Computed values

Q: What does DFT-PBE give for Ba₃Al₂Si₂ (space group Immm, orthorhombic)?
A: The formation energy is -0.38 eV/atom.

Task: estimate the HSE (25% exact exchange in Si, 33% in Ge) defect energies with mass action result for Ge grown at 550 °C and doped with Ga to 10^20.41 cm⁻³.
Answer: log10 of the holes per cm³ 20.41

Task: estimate the DFT-r2SCAN result for Zr₂TcCo (space group Fm3̄m, cubic).
Answer: formation energy -0.39 eV/atom

Q: What does DFT-r2SCAN give for a (103)-oriented LaPt₂Si₂ surface (space group P4/nmm, tetragonal)?
A: The work function is 3.90 eV.